Computed values

When the reactant complex of the gas-phase protolysis NbBr5 + CH3CH(CH3)OH → Nb(CH3CH(CH3)O)Br4 + HBr (singlet) is calculated with ωB97X-D3(BJ), the H-Br distance (bond that the reaction forms) is 2.71 Å and the H-Br Mayer bond order (bond that the reaction forms) is 0.00.